GeMgS3 in P-1, triclinic, no spin / r2SCAN+rVV10 / volume per atom: 22.1 Å3/atom
AgS2Sc in I41md, tetragonal / DFT-r2SCAN / E_f: -1.38 eV/atom
Ga2Mg3O4 in P-3m1, trigonal / DFT-r2SCAN / E_f: -2.32 eV/atom
Cu3O3Sr in C2/m, monoclinic / DFT-r2SCAN / net magnetization: 0.00 μ_B/atom
AgFNO4Rb3 in P-62m, hexagonal, no spin / DFT-r2SCAN / calculated smallest valence-to-conduction band separation at the same k-point: 0.87 eV
FeMoSi in Pnma, orthorhombic / DFT-PBEsol / mass per unit volume: 8.07 g/cm3 / signed distance to the hull of all other phases (positive above): 29 meV per atom / D(EF): 0.59 per eV per atom
Hf2N4V in C2/m, monoclinic / DFT-r2SCAN / E_f: -1.60 eV/atom
Ca4Si2Sr in C2/c, monoclinic / DFT-r2SCAN / volume per atom: 32.4 Å3/atom